Simulation summary

1. BaAc2GeSe2 in P-3m1: r2SCAN+rVV10 magnetization M 0.0 μB per atom
2. triclinic Sr2La2Mg2TaSbO12 in P1: hybrid DFT (HSE06) magnetization M 0.0 μB per atom
3. trigonal Hf3HgB4Bi in P3m1: DFT (r2SCAN) magnetization M 0.0 μB per atom
4. tetragonal intermetallic Sc3Ir4Hg2 in I4/mmm: DFT (r2SCAN) magnetization M 0.0 μB per atom
5. tetragonal Ge2Si in P-42m: DFT (r2SCAN) magnetization M 0.0 μB per atom
6. hexagonal manganese niobium oxide MnNb3O6 in P6_322: DFT (r2SCAN) magnetization M 0.5 μB per atom
7. Fe3ZnC in R-3m: DFT (r2SCAN) magnetization M 0.0 μB per atom
8. monoclinic rubidium titanium vanadium sulfide RbTiVS4 in Cm: DFT (r2SCAN) magnetization M 0.0 μB per atom